{"compound": "amorphous form of In2O3", "system": "In atom (bonded to 6 O at 2.14 to 2.19 Å), undefected host, quenched structure no. 7", "method": "HSE06 on r2SCAN geometries", "remark": "such values missed their lab check, which had only other elements; a learned potential made the glass", "C_Q (e²qQ/h) of ¹¹⁵In [MHz]": 92}
{"compound": "amorphous In-Ga-Zn oxide (In:Ga:Zn = 4:1:1)", "system": "In atom (bonded to 5 O and 1 H; to 6 O without the defect; 2.00 Å from the defect) at an O vacancy holding one H (charge +1; as H on metal; the missing O was bonded to 3 In; nearest metals In at 2.1 Å, In at 2.2 Å, In at 2.9 Å, In at 3.7 Å and In at 3.7 Å)", "method": "r2SCAN", "remark": "such values missed their lab check, which had only other elements; a learned potential made the glass; the sign means little, as η is near 1", "C_Q (e²qQ/h) of ¹¹⁵In [MHz]": -138, "η (EFG)": 0.99}
{"compound": "amorphous mixed oxide of indium, gallium and zinc in the atomic proportions 10:1:1", "system": "In atom (bonded to 5 O; 3.75 Å from the defect) at interstitial H (charge +1; as a hydroxyl; nearest metals In at 2.6 Å, In at 2.6 Å, Zn at 2.7 Å, In at 2.8 Å and In at 3.3 Å)", "method": "r2SCAN", "remark": "such values missed their lab check, which had only other elements; a learned potential made the glass", "C_Q (e²qQ/h) of ¹¹⁵In [MHz]": 112, "η (EFG)": 0.36}
{"compound": "amorphous InGaO_x (In/Ga = 2/1)", "system": "In atom (bonded to 6 O; 3.12 Å from the defect) at interstitial H (charge +1; as a hydroxyl; nearest metals In at 2.5 Å, In at 2.7 Å, Ga at 2.7 Å, In at 2.7 Å and In at 2.9 Å)", "method": "LAK on r2SCAN geometries", "remark": "such values missed their lab check, which had only other elements; a learned potential made the glass", "C_Q (e²qQ/h) of ¹¹⁵In [MHz]": -186}
{"compound": "amorphous mixed oxide of indium, gallium and zinc in the atomic proportions 3:2:1", "system": "In atom (bonded to 4 O; to 5 O without the defect; 2.33 Å from the defect) at an O vacancy holding two H (charge +2; as one H on metal and a hydroxyl; the missing O was bonded to 1 In, 1 Ga and 1 Zn; nearest metals Zn at 1.9 Å, Ga at 1.9 Å, In at 2.3 Å, Ga at 3.3 Å and In at 3.7 Å)", "method": "LAK on r2SCAN geometries", "remark": "such values missed their lab check, which had only other elements; a learned potential made the glass", "C_Q (e²qQ/h) of ¹¹⁵In [MHz]": -207}
{"compound": "amorphous InZnO_x (In/Zn = 1/1)", "system": "In atom (bonded to 6 O at 2.10 to 2.35 Å), undefected host, quenched structure no. 6", "method": "r2SCAN", "remark": "such values missed their lab check, which had only other elements; a learned potential made the glass", "C_Q (e²qQ/h) of ¹¹⁵In [MHz]": 242, "η (EFG)": 0.30}
{"compound": "amorphous In-Zn oxide (In:Zn = 1:3)", "system": "In atom (bonded to 5 O; to 6 O without the defect; 2.34 Å from the defect) at an O vacancy holding one H (charge -1; as H on metal; the missing O was bonded to 2 In and 2 Zn; nearest metals Zn at 2.1 Å, In at 2.2 Å, In at 2.3 Å, Zn at 2.8 Å and Zn at 3.0 Å)", "method": "LAK on r2SCAN geometries", "remark": "such values missed their lab check, which had only other elements; a learned potential made the glass; it may ionize in a larger cell; metals trap two of the electrons, and in HSE06 such forms are almost never as stable as charge +1", "C_Q (e²qQ/h) of ¹¹⁵In [MHz]": 255}
{"compound": "amorphous InZnO_x (In/Zn = 1/2)", "system": "In atom (bonded to 6 O; 2.62 Å from the defect) at two interstitial H from a split H2 (charge 0; as one H on metal and a hydroxyl; the metals nearest to either H are Zn at 1.6 Å, Zn at 2.4 Å, Zn at 2.4 Å, Zn at 2.5 Å and In at 2.6 Å)", "method": "r2SCAN", "remark": "such values missed their lab check, which had only other elements; a learned potential made the glass; the sign means little, as η is near 1", "C_Q (e²qQ/h) of ¹¹⁵In [MHz]": 116, "η (EFG)": 0.95}
{"compound": "amorphous InGaO_x (In/Ga = 3/1)", "system": "In atom (bonded to 5 O; 3.79 Å from the defect) at an O vacancy (charge 0; the missing O was bonded to 3 In; nearest metals In at 1.6 Å, In at 1.8 Å, In at 2.3 Å, Ga at 3.6 Å and In at 3.8 Å)", "method": "HSE06 on r2SCAN geometries", "remark": "such values missed their lab check, which had only other elements; a learned potential made the glass", "C_Q (e²qQ/h) of ¹¹⁵In [MHz]": -318}
{"compound": "amorphous mixed oxide of indium, gallium and zinc in the atomic proportions 2:3:1", "system": "In atom (bonded to 6 O; 3.89 Å from the defect) at an O vacancy holding one H (charge +1; as H on metal; the missing O was bonded to 1 In, 1 Ga and 2 Zn; nearest metals Zn at 1.9 Å, Zn at 2.0 Å, Ga at 2.1 Å, In at 2.4 Å and In at 3.3 Å)", "method": "r2SCAN", "remark": "such values missed their lab check, which had only other elements; a learned potential made the glass", "C_Q (e²qQ/h) of ¹¹⁵In [MHz]": 232, "η (EFG)": 0.44}
{"compound": "amorphous mixed oxide of indium, gallium and zinc in the atomic proportions 1:2:1", "system": "In atom (bonded to 4 O and 1 H; to 5 O without the defect; 2.26 Å from the defect) at an O vacancy holding one H (charge +1; as H on metal; the missing O was bonded to 2 In and 1 Ga; nearest metals Ga at 1.9 Å, In at 2.3 Å, In at 2.3 Å, Zn at 3.0 Å and In at 3.7 Å)", "method": "HSE06 on r2SCAN geometries", "remark": "such values missed their lab check, which had only other elements; a learned potential made the glass", "C_Q (e²qQ/h) of ¹¹⁵In [MHz]": -296}
{"compound": "amorphous In-Ga-Zn oxide (In:Ga:Zn = 2:1:2)", "system": "In atom (bonded to 6 O; 3.03 Å from the defect) at interstitial H (charge -1; as a hydroxyl; nearest metals Zn at 2.6 Å, In at 2.6 Å, In at 2.9 Å, In at 2.9 Å and In at 3.0 Å)", "method": "HSE06 on r2SCAN geometries", "remark": "such values missed their lab check, which had only other elements; a learned potential made the glass; it may ionize in a larger cell; metals trap two of the electrons, and in HSE06 such forms are almost never as stable as charge +1", "C_Q (e²qQ/h) of ¹¹⁵In [MHz]": 218}
{"compound": "amorphous In-Ga oxide (In:Ga = 1:2)", "system": "In atom (bonded to 5 O at 2.09 to 2.18 Å), defect-free, quenched sample 5", "method": "r2SCAN", "remark": "such values missed their lab check, which had only other elements; a learned potential made the glass", "C_Q (e²qQ/h) of ¹¹⁵In [MHz]": 178, "η (EFG)": 0.75}
{"compound": "amorphous In-Zn oxide (In:Zn = 2:1)", "system": "In atom (bonded to 6 O at 2.11 to 2.48 Å), defect-free, quenched sample 8", "method": "HSE06 on r2SCAN geometries", "remark": "such values missed their lab check, which had only other elements; a learned potential made the glass", "C_Q (e²qQ/h) of ¹¹⁵In [MHz]": 165}
{"compound": "amorphous InZnO_x (In/Zn = 5/1)", "system": "In atom (bonded to 5 O; 3.34 Å from the defect) at an O vacancy holding two H (charge +2; as one H on metal and a hydroxyl; the missing O was bonded to 3 In; nearest metals In at 2.0 Å, In at 2.3 Å, In at 2.7 Å, Zn at 2.8 Å and In at 3.5 Å)", "method": "LAK on r2SCAN geometries", "remark": "such values missed their lab check, which had only other elements; a learned potential made the glass", "C_Q (e²qQ/h) of ¹¹⁵In [MHz]": 210}
{"compound": "amorphous mixed oxide of indium, gallium and zinc in the atomic proportions 2:1:1", "system": "In atom (bonded to 5 O; 3.00 Å from the defect) at an O vacancy holding one H (charge -1; as H on metal; the missing O was bonded to 1 In and 2 Ga; nearest metals Ga at 1.9 Å, Ga at 2.0 Å, In at 2.3 Å, In at 3.0 Å and Zn at 3.5 Å)", "method": "r2SCAN", "remark": "such values missed their lab check, which had only other elements; a learned potential made the glass; it may ionize in a larger cell; metals trap two of the electrons, and in HSE06 such forms are almost never as stable as charge +1", "C_Q (e²qQ/h) of ¹¹⁵In [MHz]": 159, "η (EFG)": 0.61}
{"compound": "amorphous In-Ga-Zn oxide (In:Ga:Zn = 2:1:3)", "system": "In atom (bonded to 5 O; to 6 O without the defect; 2.49 Å from the defect) at an O vacancy with one H 3.7 Å away (charge +1; as H on metal; the missing O was bonded to 3 In and 2 Zn; the metals nearest to the vacant site are Zn at 2.2 Å, In at 2.2 Å, In at 2.3 Å, In at 2.5 Å and Zn at 2.5 Å)", "method": "LAK on r2SCAN geometries", "remark": "such values missed their lab check, which had only other elements; a learned potential made the glass", "C_Q (e²qQ/h) of ¹¹⁵In [MHz]": -221}
{"compound": "amorphous In-Ga-Zn oxide (In:Ga:Zn = 3:1:1)", "system": "In atom (bonded to 5 O; 3.69 Å from the defect) at an O vacancy with one H 4.0 Å away (charge -1; as H on metal; the missing O was bonded to 2 In and 2 Zn; the metals nearest to the vacant site are Ga at 1.6 Å, In at 1.6 Å, Zn at 2.1 Å, Ga at 3.2 Å and Zn at 3.4 Å)", "method": "r2SCAN", "remark": "such values missed their lab check, which had only other elements; a learned potential made the glass; it may ionize in a larger cell; metals trap two of the electrons, and in HSE06 such forms are almost never as stable as charge +1", "C_Q (e²qQ/h) of ¹¹⁵In [MHz]": -231, "η (EFG)": 0.62}
{"compound": "amorphous InGaO_x (In/Ga = 1/1)", "system": "In atom (bonded to 6 O at 2.11 to 2.35 Å), undefected host, quenched structure no. 6", "method": "r2SCAN", "remark": "such values missed their lab check, which had only other elements; a learned potential made the glass", "C_Q (e²qQ/h) of ¹¹⁵In [MHz]": 267, "η (EFG)": 0.10}